Simulation summary

r2SCAN gives LaPd2Ga (Pnma) an EFG tensor eigenvalue Vzz for La of 5.99 ×10²¹ V/m², an EFG asymmetry parameter η at the La site of 0.42, an absolute value of the nuclear quadrupole coupling constant of lanthanum of 29.8 MHz, a highest La NQR frequency of 6.27 MHz, an EFG tensor eigenvalue Vzz for Pd of -8.38 ×10²¹ V/m² and an EFG asymmetry parameter η at the Pd site of 0.92.
r2SCAN gives hexagonal PrNiP (P63/mmc) an EFG tensor eigenvalue Vzz for Ni of 6.27 ×10²¹ V/m², an EFG asymmetry parameter η at the Ni site of 0.00, an absolute value of the nuclear quadrupole coupling constant of nickel of 24.6 MHz, a highest Ni NQR frequency of 12.3 MHz, an EFG tensor eigenvalue Vzz for P of -1.01 ×10²¹ V/m² and an EFG asymmetry parameter η at the P site of 0.00.
r²SCAN+rVV10 gives orthorhombic Cs2ZnCrS4 (Fddd) an EFG tensor eigenvalue Vzz for S of -5.60 ×10²¹ V/m², an EFG asymmetry parameter η at the S site of 0.08, an absolute value of the nuclear quadrupole coupling constant of sulfur of 9.40 MHz and a highest S NQR frequency of 4.71 MHz.
r2SCAN gives hexagonal LaNiPd (P-6m2) an EFG tensor eigenvalue Vzz for La of -5.50 ×10²¹ V/m², an EFG asymmetry parameter η at the La site of 0.00, an absolute value of the nuclear quadrupole coupling constant of lanthanum of 27.4 MHz, a highest La NQR frequency of 5.87 MHz, an EFG tensor eigenvalue Vzz for Ni of 0.69 ×10²¹ V/m² and an EFG asymmetry parameter η at the Ni site of 0.00.